Calculated properties

Mo(cyclo[C(CHCH3)CHCHCHCHCH])(PhEt) adsorbed on Mo(110) precovered with 9.1 O per nm², 1.75 nm² cell, PhEt: ethylbenzene
functional: rev-vdW-DF2
shortest bond from adsorbate Mo to surface Mo: 2.65 Å
shortest bond from adsorbate C to surface Mo: 2.20 Å
shortest bond from adsorbate H to surface Mo: 2.02 Å
longest C-C bond length within the adsorbate: 1.53 Å
longest Mo-C bond length within the adsorbate: 2.43 Å
longest C-H bond length within the adsorbate: 1.17 Å

MoO(HCl)NCl₂ bound to the (001) face of β-Mo₂N terminated by both molybdenum and nitrogen
functional: rev-vdW-DF2
remark: some starts fell apart, so it may be short-lived
shortest bond from adsorbate Mo to surface Mo: 2.69 Å
shortest bond from adsorbate Cl to surface Mo: 2.45 Å
shortest bond from adsorbate N to surface Mo: 1.97 Å
shortest bond from adsorbate O to surface Mo: 1.94 Å
longest Mo-Cl bond length within the adsorbate: 2.87 Å
Cl-H bond length within the adsorbate: 1.31 Å